DFT results

orthorhombic Sc$_{5}$BiTe$_{4}$ (Immm) by DFT (r2SCAN) => density ρ 6.07 g/cc, energy above the convex hull of competing phases 64 meV/atom, E$_{coh}$ per atom 4.34 eV atom⁻¹, DOS at E$_{F}$ 0.68 per eV per atom
tetragonal ordered GaSb$_{0.5}$P$_{0.5}$ (I$\bar{4}$2d) by hybrid DFT (HSE06) => calculated min. direct gap 1.58 eV, calculated electronic band gap E$_{g}$ with SOC included 1.46 eV, density ρ 5.01 g/cc, energy above the convex hull of competing phases 39 meV/atom
monoclinic Bi$_{2}$BaO$_{4}$ (C2/m) by G0W0 with the Bethe-Salpeter equation (from r2SCAN) => calculated optical gap E$_{opt}$ from G_0W_0 plus the Bethe-Salpeter equation 3.85 eV, lowest zero-momentum exciton energy E$_{X}$ (G0W0/BSE) 3.87 eV, calculated exciton binding energy E$_{b}$ accounted for in the optical band gap 0.33 eV
monoclinic HfO2 (P21/c) by DFT (r2SCAN) => density ρ 10.10 g/cc, energy above the convex hull of competing phases -389 meV/atom, E$_{coh}$ per atom 7.82 eV atom⁻¹; vs lab value: density = 10.108 g/cm³ (monoclinic, baddeleyite type, 298 K, X-ray density), cohesive energy = 7.6959 eV per atom (monoclinic, 0 K)
triclinic CuTe$_{8}$S$_{7}$O$_{32}$ (P1) by DFT (r2SCAN) => B$_{0}$ 17 GPa
orthorhombic OsSn$_{3}$Cd$_{4}$Cu$_{8}$Te$_{8}$Se$_{8}$ (Imm2) by r2SCAN+rVV10 => shear modulus 21 GPa, modulus of elasticity 56 GPa
Ti6ON2 (Pnnm), (112) surface by DFT (r2SCAN) => E$_{surf}$ 2.47 J/m2
rhombohedral Sn$_{4}$CuPt$_{2}$ (R$\bar{3}$m), (10$\bar{1}$4) facet by r2SCAN+rVV10 => E$_{surf}$ 1.05 J/m2
Sc2SnTe4 (Pnma) by r2SCAN+rVV10 => density ρ 5.66 g/cc, energy above the convex hull of competing phases 37 meV/atom, E$_{coh}$ per atom 4.20 eV atom⁻¹
chalcopyrite cadmium germanium phosphide (I$\bar{4}$2d), (211) facet by r2SCAN+rVV10 => E$_{surf}$ 0.95 J/m2
Hf24Mo8C32O (P1), no spin by DFT (r2SCAN) => density ρ 11.68 g/cc, E$_{coh}$ per atom 7.65 eV atom⁻¹, DOS at E$_{F}$ 0.239 per eV per atom
hexagonal Zn$_{2}$Pt$_{3}$Sm (P6/mmm) by DFT (r2SCAN) => B$_{0}$ 163 GPa